Ca2PbI6 [P-31m, no. 162], neutral calcium monovacancy, 27-atom cell, μi = μi(pure element) by r2SCAN+rVV10 -> formation energy 7.24 eV